Computed values

We ran HSE06 on Sc2InTe in R-3m and found that its E_f is -0.81 eV per atom.